Calculated properties

Compound	Symmetry	Case	Functional	Remark	Mean spacing of the layers [Å]
As₂Se₃	C2/m	-	PBE+D3(BJ)	-	6.564
Mo₃Se₅Te	Cm	-	r2SCAN+D3(BJ)	-	6.624
NbMoS₄	C2/m	-	PBE+D3(BJ)	-	5.932
AgInCl₄	C2/m	-	PBE+D3(BJ)	-	5.786
Hf₂TiS₆	C2/m	-	PBE+D3(BJ)	-	5.692
ordered GaSe₀.₂₅S₀.₇₅	Cm	-	r2SCAN+D3(BJ)	-	7.811
TiSnSe₄	C2/m	-	PBE+D3(BJ)	-	5.800
NbWS2Te2	Cm	-	r2SCAN+D3(BJ)	-	6.418
ordered BiSbSe₀.₅S₁.₅Te	Pm	-	PBE+D3(BJ)	-	9.488
ordered InTe₀.₂₅Se₀.₅S₀.₂₅	Cm	-	r2SCAN+D3(BJ)	-	8.546
Bi₅SbTe₉	Cm	-	PBE+D3(BJ)	-	10.07
ordered SnS₀.₇₅Se₁.₂₅	Pm	-	PBE+D3(BJ)	-	5.944
Fe₂NiSe₃	P2₁/m	-	rev-vdW-DF2	doubtful	5.456
CdBiO₂Cl	P2₁/m	-	PBE+D3(BJ)	-	5.984
TaWSe₄	C2/m	-	PBE+D3(BJ)	-	6.321
NbWS₄	Cm	-	PBE+D3(BJ)	-	5.880
W2MoS5Te	Cm	-	PBE+D3(BJ)	-	6.283
Sn₃S₄Se₂	C2/m	-	PBE+D3(BJ)	-	5.908
AsNbS₄	Cm	-	PBE+D3(BJ)	-	5.881
ordered GeS₀.₅Se₀.₅	P2₁/m	-	rev-vdW-DF2	-	5.378
ZrPtSb₂Br₂	Pm	-	rVV10	-	7.191
SnCuO₂	P4mm	two-dimensional (2D) nanosheet, 2 ML	PBE+D3(BJ)	doubtful	4.374
BiTaSe4	Cm	-	PBE+D3(BJ)	-	6.112
Hf4TiS10	C2/m	-	PBE+D3(BJ)	-	5.712
Mo3S5Se	Cm	-	PBE+D3(BJ)	-	6.056
WReS₂Te₂	Pm	-	PBE+D3(BJ)	-	6.858
ReMoS₂Se₂	C2/m	-	PBE+D3(BJ)	-	6.203
MnNiP₂S₆	C2	-	rev-vdW-DF2	-	6.359
InGa₅Te₆	Cm	-	r2SCAN+D3(BJ)	-	7.676
TiCrTe₄	C2/m	-	rev-vdW-DF2	-	6.439
ordered As₂S₁.₅Se₁.₅	Cm	-	PBE+D3(BJ)	-	6.476
BiSb₃Se₃Te₃	Cm	-	PBE+D3(BJ)	-	9.749